{"compound": "GaAs", "space_group": "F-43m, #216", "system": "Bi_As at the Ga-core Lomer edge dislocation, Burgers vector 1/2⟨110⟩, line along ⟨110⟩, glide plane (001), core structure: 5/7 ring, one defect per 16.0 Å of line", "method": "r2SCAN meta-GGA", "remark": "this method missed its lab check in Si; the clean dislocation would itself be charged; the crystal between the cell's cores is strongly sheared", "dislocation binding energy of the defect with charge 0, positive if attractive [eV]": 1.09}
{"compound": "SiC", "space_group": "P63mc, #186", "system": "substitutional N on the Si site at a pure-edge threading dislocation (b = a), 4H polytype, b = 1/3⟨11-20⟩, line direction [0001], slip plane (1-100), lowest-energy core found, defect spacing 10.1 Å along the line", "method": "r2SCAN meta-GGA", "remark": "this method missed its lab check in Si; may not be converged with the cell's size; a better reconstructed core would probably bind less", "dislocation binding energy of the defect with charge +1, positive if attractive [eV]": 5.59}
{"compound": "InP", "space_group": "F-43m, #216", "system": "Si substituting for P at the In core of a 90° Shockley partial, Burgers vector 1/6⟨112⟩, line along ⟨110⟩, glide plane (111), core structure: glide set, with the double-period reconstruction, one defect per 16.7 Å of line", "method": "HSE06 on r2SCAN geometries", "remark": "the same calculation in r2SCAN missed its lab check in Si; includes the potential of a charged line, which depends on the cell", "defect–dislocation binding energy (>0 attractive), Fermi level 64% up the band gap, core charge +1, bulk charge -1 [eV]": 0.70, "dislocation binding energy of the defect with charge -1, positive if attractive [eV]": 0.26}
{"compound": "Si", "space_group": "Fd-3m", "system": "Nb on Si's site at the perfect 60° dislocation, Burgers vector 1/2⟨110⟩, line along ⟨110⟩, glide plane (111), core structure: glide set, with a 5/7 ring and its core atoms paired along the line, one defect per 15.4 Å of line", "method": "dielectric-dependent r2SCAN hybrid on r2SCAN geometries", "remark": "the same calculation in r2SCAN missed its lab check", "segregation energy from the bulk (charge state 0) to the dislocation core (charge state +1), Fermi level at mid-gap, sign chosen so that positive means attraction [eV]": 1.68}
{"compound": "Ta", "space_group": "Im-3m, #229", "system": "Ta-site Au impurity at the screw dislocation (b = 1/2⟨111⟩), dislocation with b = 1/2⟨111⟩ lying along ⟨111⟩, defect–image distance 8.5 Å along the line", "method": "RPBE on PBEsol geometries", "remark": "the same calculation in r2SCAN missed its lab check; only the best place tried, as it's hardly bound or is repelled", "defect–dislocation interaction energy, with attraction counted as positive [eV]": -0.05}